DFT results

According to GGA-PBEsol, the V4Pd5(001) surface (I4/mmm, No. 139) (3.7 Å slab) has an E_vac − EF of 4.56 eV.
At the r²SCAN level, the Si_{Al} defect in Ta2NiAl3 (R-3m, No. 166) (1 out of 12) shows a substitution energy of -0.40 eV.
At the r²SCAN level, a neutral Cm-on-Cd antisite in Cm3CdO4 (R-3m) (32-atom cell) shows a total magnetic moment per cell of 7.041 μ_B and a maximum local spin moment of 6.564 μ_B.
At the DFT-LDA level, a neutral O interstitial in Ag14SnGe (Amm2) (32-atom cell) shows a near-Fermi-level density of states (DOS, window half-width ≈ 0.4 eV) of 0.292 states/eV per atom.
According to mBEEF, YMoN3 (Ama2, No. 40) (remark: doubtful: it includes the strain energy of another functional's geometry) has an E_form of -1.07 eV/atom.
According to HISS, the Ca3MnGa3Ge2(10-10) surface (P-62m, No. 189) (6.0 Å slab) has a theoretical electronic band gap of 0.00 eV.
At the GGA-PBEsol level, the Cd_{In} defect (4-fold site) in MgLa2Zn4In3 (C222, No. 21) (1 out of 9) shows a near-Fermi-level density of states (DOS, window half-width ≈ 0.4 eV) of 0.438 states/eV per atom.
According to HSE06+D3(BJ), a free-standing 2D crystal of ZrPtSe2Te2 (Cm, No. 8) (1 ML) (remark: doubtful) has an ionization potential (IP) of 5.32 eV.